Computed values

| Compound | Symmetry | Theory | Result |
|---|---|---|---|
| PdPt5Rh4 | #123 | r2SCAN | electrons per atom (filled shells, Rh 4d) 8.2; band centre from the Fermi level (filled shells, Rh 4d) -2.86 eV; electrons per atom (filled shells, Pd 4d) 9.2; band centre from the Fermi level (filled shells, Pd 4d) -2.78 eV; electrons per atom (filled shells, Pt 5d) 8.9; band centre from the Fermi level (filled shells, Pt 5d) -3.68 eV |
| Fe4Ni3Si | #71 | r2SCAN | electrons per atom (filled shells, Fe 3d) 6.7; band centre from the Fermi level (filled shells, Fe 3d) -3.08 eV; electrons per atom (filled shells, Ni 3d) 8.8; band centre from the Fermi level (filled shells, Ni 3d) -2.64 eV; electrons per atom (filled shells, Si 3p) 3.2; band centre from the Fermi level (filled shells, Si 3p) -4.99 eV |
| GePdSn2Sr | #107 | r2SCAN | electrons per atom (filled shells, Pd 4d) 9.4; band centre from the Fermi level (filled shells, Pd 4d) -3.69 eV; electrons per atom (filled shells, Sn 5s) 1.5; band centre from the Fermi level (filled shells, Sn 5s) -7.17 eV; electrons per atom (filled shells, Sn 5p) 2.7; band centre from the Fermi level (filled shells, Sn 5p) -3.25 eV |
| AgAlZr6 | #139 | r2SCAN | electrons per atom (filled shells, Zr 4d) 3.1; band centre from the Fermi level (filled shells, Zr 4d) -1.49 eV; electrons per atom (filled shells, Ag 4d) 9.7; band centre from the Fermi level (filled shells, Ag 4d) -5.38 eV; electrons per atom (filled shells, Al 3p) 2.5; band centre from the Fermi level (filled shells, Al 3p) -2.35 eV |
| Cu4Sc5Zn | #123 | r2SCAN | electrons per atom (filled shells, Sc 3d) 2.0; band centre from the Fermi level (filled shells, Sc 3d) -1.85 eV; electrons per atom (filled shells, Cu 3d) 9.7; band centre from the Fermi level (filled shells, Cu 3d) -3.37 eV; electrons per atom (filled shells, Zn 3d) 9.9; band centre from the Fermi level (filled shells, Zn 3d) -7.26 eV |
| B4MgV | #191 | r2SCAN | electrons per atom (filled shells, V 3d) 3.8; band centre from the Fermi level (filled shells, V 3d) -2.90 eV; electrons per atom (filled shells, B 2p) 2.8; band centre from the Fermi level (filled shells, B 2p) -4.99 eV |
| C3GeTi4 MAX phase | - | r2SCAN | electrons per atom (filled shells, C 2p) 3.4; band centre from the Fermi level (filled shells, C 2p) -3.49 eV |
| Al3IrNi2Zr3 | #189 | r2SCAN | electrons per atom (filled shells, Al 3p) 2.4; band centre from the Fermi level (filled shells, Al 3p) -3.00 eV |
| C12H12Cl6Cu2Zr | #11 | r²SCAN+rVV10 | electrons per atom (filled shells, Cl 3p) 5.5; band centre from the valence band top (filled shells, Cl 3p) -3.47 eV |
| DyH2I | R-3m | r²SCAN+rVV10 | electrons per atom (filled shells, Dy 5d) 2.0; band centre from the valence band top (filled shells, Dy 5d) -3.47 eV; electrons per atom (filled shells, H 1s) 1.2; band centre from the valence band top (filled shells, H 1s) -3.86 eV; electrons per atom (filled shells, I 5p) 5.2; band centre from the valence band top (filled shells, I 5p) -2.83 eV |
| C7H14N2O4 | #2 | r²SCAN+rVV10 | electrons per atom (filled shells, C 2p) 2.7; band centre from the valence band top (filled shells, C 2p) -4.92 eV; electrons per atom (filled shells, H 1s) 0.6; band centre from the valence band top (filled shells, H 1s) -5.60 eV; electrons per atom (filled shells, O 2p) 4.9; band centre from the valence band top (filled shells, O 2p) -2.70 eV |
| C11H16BrClNOPt | #2 | r²SCAN+rVV10 | electrons per atom (filled shells, C 2p) 2.9; band centre from the valence band top (filled shells, C 2p) -5.20 eV; electrons per atom (filled shells, O 2p) 4.3; band centre from the valence band top (filled shells, O 2p) -4.56 eV; electrons per atom (filled shells, Br 4p) 5.0; band centre from the valence band top (filled shells, Br 4p) -3.18 eV |
| As2F12Pd | #2 | r²SCAN+rVV10 | electrons per atom (filled shells, F 2p) 5.5; band centre from the valence band top (filled shells, F 2p) -4.46 eV |
| MgPt4Sb3Sr2 | #115 | r2SCAN | electrons per atom (filled shells, Pt 5d) 9.3; band centre from the Fermi level (filled shells, Pt 5d) -3.49 eV; electrons per atom (filled shells, Sb 5s) 1.7; band centre from the Fermi level (filled shells, Sb 5s) -10.24 eV; electrons per atom (filled shells, Sb 5p) 3.8; band centre from the Fermi level (filled shells, Sb 5p) -3.94 eV |
| Mo6Ta5V | #71 | r2SCAN | electrons per atom (filled shells, Ta 5d) 3.9; band centre from the Fermi level (filled shells, Ta 5d) -2.10 eV; electrons per atom (filled shells, V 3d) 3.8; band centre from the Fermi level (filled shells, V 3d) -1.39 eV; electrons per atom (filled shells, Mo 4d) 5.3; band centre from the Fermi level (filled shells, Mo 4d) -2.00 eV |
| PSe4Y5 | #139 | r2SCAN | electrons per atom (filled shells, Y 4d) 2.1; electrons per atom (filled shells, P 3p) 4.0; band centre from the Fermi level (filled shells, P 3p) -3.49 eV; electrons per atom (filled shells, Se 4p) 4.6; band centre from the Fermi level (filled shells, Se 4p) -5.13 eV |
| Ba2BrO4P | #14 | r2SCAN | electrons per atom (filled shells, Ba 5p) 5.9; band centre from the valence band top (filled shells, Ba 5p) -10.25 eV; electrons per atom (filled shells, P 3p) 1.0; band centre from the valence band top (filled shells, P 3p) -4.32 eV; electrons per atom (filled shells, O 2p) 5.2; band centre from the valence band top (filled shells, O 2p) -2.04 eV |
| CsCuPuS3 | Cmcm | r²SCAN+rVV10 | electrons per atom (filled shells, Cs 5p) 6.0; band centre from the valence band top (filled shells, Cs 5p) -8.34 eV; electrons per atom (filled shells, Cu 3d) 9.6; band centre from the valence band top (filled shells, Cu 3d) -2.18 eV; electrons per atom (filled shells, Pu 6d) 2.5; electrons per atom (filled shells, Pu 5f) 5.1 |
| AuGeLu | #186 | r2SCAN | electrons per atom (filled shells, Ge 4s) 1.4; band centre from the Fermi level (filled shells, Ge 4s) -9.83 eV; electrons per atom (filled shells, Ge 4p) 3.2; band centre from the Fermi level (filled shells, Ge 4p) -3.99 eV |
| Ba6OPd2 | #14 | r2SCAN | electrons per atom (filled shells, Ba 5p) 6.0; band centre from the Fermi level (filled shells, Ba 5p) -14.34 eV; electrons per atom (filled shells, Pd 4d) 9.7; band centre from the Fermi level (filled shells, Pd 4d) -2.73 eV; electrons per atom (filled shells, O 2p) 5.3; band centre from the Fermi level (filled shells, O 2p) -3.89 eV |
| Sc6GaS4 | Cmcm | r2SCAN | electrons per atom (filled shells, S 3p) 4.7; band centre from the Fermi level (filled shells, S 3p) -5.55 eV |
| B2CLa | #166 | r2SCAN | electrons per atom (filled shells, C 2p) 3.2; band centre from the Fermi level (filled shells, C 2p) -4.50 eV |
| Ag2CdGeS4 | #121 | r2SCAN | electrons per atom (filled shells, Ag 4d) 9.8; band centre from the valence band top (filled shells, Ag 4d) -3.05 eV; electrons per atom (filled shells, Cd 4d) 10; band centre from the valence band top (filled shells, Cd 4d) -8.39 eV; electrons per atom (filled shells, Ge 4s) 1.2; band centre from the valence band top (filled shells, Ge 4s) -10.57 eV |
| AgBaSr3 | #11 | r2SCAN | electrons per atom (filled shells, Ba 5p) 6.0; band centre from the Fermi level (filled shells, Ba 5p) -14.78 eV; electrons per atom (filled shells, Ag 4d) 9.9; band centre from the Fermi level (filled shells, Ag 4d) -5.09 eV |
| Ge2SbSr2 | #127 | r²SCAN+rVV10 | electrons per atom (filled shells, Sb 5p) 3.7; band centre from the Fermi level (filled shells, Sb 5p) -2.63 eV |
| C13H5ClO9Ru3 | #2 | r²SCAN+rVV10 | electrons per atom (filled shells, Ru 4d) 7.0; band centre from the valence band top (filled shells, Ru 4d) -2.90 eV; electrons per atom (filled shells, H 1s) 0.7; band centre from the valence band top (filled shells, H 1s) -5.50 eV; electrons per atom (filled shells, C 2p) 2.4; band centre from the valence band top (filled shells, C 2p) -5.57 eV |
| O7P2V | #4 | r²SCAN+U | electrons per atom (filled shells, V 3d) 2.9; band centre from the valence band top (filled shells, V 3d) -3.72 eV; electrons per atom (filled shells, P 3p) 1.1; band centre from the valence band top (filled shells, P 3p) -6.34 eV; electrons per atom (filled shells, O 2p) 5.0; band centre from the valence band top (filled shells, O 2p) -3.96 eV |
| Cl10Gd6Ru | #2 | r²SCAN+rVV10 | electrons per atom (filled shells, Cl 3p) 5.4; band centre from the valence band top (filled shells, Cl 3p) -6.03 eV |
| Fe2In5Nb4 | #10 | r2SCAN | electrons per atom (filled shells, In 5p) 2.2; band centre from the Fermi level (filled shells, In 5p) -3.45 eV |
| CoGa2Sc | #63 | r2SCAN | electrons per atom (filled shells, Ga 4p) 2.4; band centre from the Fermi level (filled shells, Ga 4p) -3.20 eV |
| C18H12N2O2Pt | #14 | r²SCAN+rVV10 | electrons per atom (filled shells, C 2p) 2.6; band centre from the valence band top (filled shells, C 2p) -5.68 eV; electrons per atom (filled shells, O 2p) 4.7; band centre from the valence band top (filled shells, O 2p) -4.84 eV |
| K2Pt(CN)4 | Pccn | r2SCAN | electrons per atom (filled shells, N 2p) 3.6; band centre from the valence band top (filled shells, N 2p) -3.26 eV |